Calculated properties

DFT (PBEsol) run on polar orthorhombic HfO2 (space group Pca2_1) with 6.25% of the cations replaced by La and 6.25% by Ta, (001) film at 0% biaxial strain, one quasi-random Hf28La2Ta2O64 cell, uniform polarization reversal with the polar and spacer layers swapping roles (remark: not checked against measurements) finished: transition-state energy for polarization switching, relative to the initial polar state = 55.8 meV per formula unit, energy of the switched state relative to the initial state, with the dopant sites unchanged = -3.4 meV per formula unit, spontaneous polarization P_s (half the switched charge along c) = 52.1 μC/cm²
DFT (PBEsol) run on calcium- and zirconium-codoped wurtzite AlN, with 8.33% and 8.33% of cation sites occupied, respectively, (0001) film at +3% biaxial strain, one quasi-random Al40Ca4Zr4N48 cell, lowest unconstrained path found for polarization reversal in 48 formula units (remark: not checked against measurements) finished: transition-state energy for polarization switching, relative to the initial polar state = 55.7 meV per formula unit